Computed values

At the r²SCAN level, GaNi14Mo (P4/mmm) shows a lattice parameter a of 4.990 angstrom and a lattice parameter c of 7.018 angstrom.

According to PET-OMat-S (machine-learned potential), the Zn3Mg3S5Se (0 1 0) surface (Cm) (17.7 Å film) has a surface energy γ of 0.5 J m-2.

At the HSE06 level, a neutral Si-on-Mg antisite defect (Si_Mg) in Mg6SiO8 (Fm-3m) (60-atom cell) shows a calculated widest gap in the density of states around E_F of 3.824 eV and a calculated energy gap between occupied and unoccupied states of 3.063 eV.

According to HSE06, a (110) film of RuB2 (about 7 Å thick, with P for the outermost B) has a work function of 5.2 eV.

According to LDA, N incorporated on the O sublattice (N_O) in pyrite-type IrO2 (1 in 16) (remark: doubtful: it includes the strain energy of another functional's geometry) has a substitution energy of 1.8 eV.

According to r²SCAN, Mg2TeS5 (C2/c) has an average nearest-neighbor distance around Te (CN = 6) of 2.721 angstrom.

At the HSEsol level, the InVF3 (0 1 0) surface (C2/m) (8.0 Å film) shows a largest single-site spin moment (m_max) of 1.994 μB.

According to MACE-MPA-0 (machine-learned potential), the CaBe2Ge2-type Ni2CeAs2 (1 0 0) surface (8.3 Å film) has a surface energy γ of 0.9 J m-2.

According to HSE06, the ZnHg4CdS6 (0 1 0) surface (Cm) (12.2 Å film) has a calculated band gap E_g of 1.7 eV.

According to DD-PBE0, HgRbCsTe (F-43m) has a calculated widest gap in the density of states around E_F of 2.777 eV and a calculated energy gap between occupied and unoccupied states of 2.777 eV.

At the r²SCAN level, Cu3ZnMnZr (R3m) shows a calculated band gap E_g of 0.0 eV.

According to r²SCAN, a neutral Zn-on-Au antisite defect (Zn_Au) (5-fold site) in Zn7Au4Ca3 (P-1) (28-atom cell) has an average DOS within approximately ±0.4 eV of the Fermi level of 0.391 states/eV per atom.

At the optPBE-vdW level, the Bi4In2Ba3 (0 1 0) surface (C2/m) (9.8 Å film) shows a work function of 3.5 eV.

According to r²SCAN+rVV10, SiS (Cmc2_1) has a volume of 22 Å³ per atom.

According to HSE06, a neutral In monovacancy (V_In) (14-fold site) in In8Mg4Sr (C2/m) (26-atom cell, from the pure elements) (remark: doubtful: it includes the strain energy of another functional's geometry) has a defect formation enthalpy ΔH_f of 0.7 eV.

According to SCAN+rVV10, a sheet of PtS2 (Pbca) (1 layer) has a calculated minimum direct band gap of 2.344 eV.

According to r²SCAN, Ta incorporated on the Zr sublattice (Ta_Zr) in Zn9Zr2Y (C2/m) (1 in 6) has a lattice parameter a of 9.055 angstrom, a b of 5.225 angstrom, a lattice parameter c of 8.815 angstrom, a mean dopant-site bond length (CN = 16) of 3.050 angstrom and a lattice volume change on a per-atom basis of -1.153 %.

At the PBEsol level, a (001) thin film of AlPd2 (about 15 Å thick, with Pt for the outermost Pd) shows a work function of 5.3 eV.

According to LAK, Hg incorporated on the Al sublattice (Hg_Al) in Al6Ca4O13 (I-43m) (1 in 12) (remark: doubtful: it includes the strain energy of another functional's geometry) has a substitution energy of 10.6 eV.

At the sX-LDA level, the MgLiN (1 1 0) surface (F-43m) (7.0 Å film) (remark: doubtful: it includes the strain energy of another functional's geometry) shows a surface energy γ of 1.6 J m-2.

At the MS-B86bl level, Rh incorporated on the W sublattice (Rh_W) in WSrO4 (C2/c) (1 in 4) (remark: doubtful: it includes the strain energy of another functional's geometry) shows a substitution energy of 8.3 eV.

At the GW (G0W0 from r²SCAN) level, Hf incorporated on the vanadium sublattice (Hf_V) in high-pressure δ-V2O5 (25% Hf) (remark: doubtful) shows a calculated widest gap in the density of states around E_F of 1.591 eV. When undoped V2O5 (Pmmn) is measured, the band gap is 2.23 eV.

According to r²SCAN+D3(BJ), the In3PdSc4 (1 1 0) surface (P4/mmm) (7.0 Å film) (remark: doubtful: it includes the strain energy of another functional's geometry) has a surface energy γ of 1.4 J m-2.

At the PBEsol level, Mo7W (P4/mmm) shows an average DOS within approximately ±0.4 eV of the Fermi level of 0.655 states/eV per atom.